{"formula": "tetragonal ordered In0.8Al0.2As0.8Sb0.2", "sg": "I-4m2", "case": "neutral In_As center (next to 4 In), 30-atom supercell, referenced to the pure elements", "xc": "DFT (PBEsol)", "formation enthalpy [eV]": 2.01}
{"formula": "NbRu3Ge2", "sg": "P4/mmm", "case": "(110) surface, 4.2 Å film", "xc": "r2SCAN meta-GGA", "electronic DOS in a window of about ±0.2 eV centered on the Fermi energy [states/eV per atom]": 0.943}